Calculated properties

We ran DFT (LDA) on AgHg2InS4(010) surface (Cm) (t_film = 8.2 Å) and found that its electron affinity (EA) is 4.5 eV.
We ran DFT (r2SCAN) on the (11-20) surface of MgPb2SSe2 (P3m1) (4.1 Å film) and found that its electron affinity (EA) is 2.8 eV.
We ran DFT (r2SCAN) on a sheet of YGaI4 (C2/m) (3 layers) and found that its electron affinity (EA) is 3.9 eV.
When the (110) surface of Pb3Se2Te (P2/m) (7.6 Å film) is calculated with DFT (r2SCAN), the electron affinity (EA) is 4.1 eV.
When a film with its surfaces parallel to the (001) planes of Y2O3 (yttrium oxide) (thickness ~13 Å, Gd replacing the outermost Y atoms) is calculated with DFT (r2SCAN), the electron affinity (EA) is 1.4 eV.
We ran r2SCAN+D3(BJ) on a sheet of ZnPS3 (P-1) (2 layers) and found that its electron affinity (EA) is 3.3 eV.
We ran optB88-vdW on In5P3As2(100) surface (C2) (t_film = 14.1 Å) and found that its electron affinity (EA) is 3.7 eV.
We ran HSE06+D3 on a nanosheet of Bi2Sb2Se3Te3 (P2/m) (2L) and found that its electron affinity (EA) is 4.8 eV.
When BaWN3(010) surface (C2/m) (t_film = 5.8 Å) is calculated with vdW-DF-cx, the electron affinity (EA) is 1.5 eV.
We ran OFR2 on CsBi2F7(100) surface (Cmmm) (t_film = 14.5 Å) and found that its electron affinity (EA) is 2.8 eV.
We ran DFT (r2SCAN) on the (100) surface of Cd2OSe (Cmc21) (7.5 Å film) and found that its electron affinity (EA) is 4.5 eV.
We ran DFT (r2SCAN) on a nanosheet of Hf3Ti2S5Se5 (Cm) (1L) and found that its electron affinity (EA) is 5.5 eV.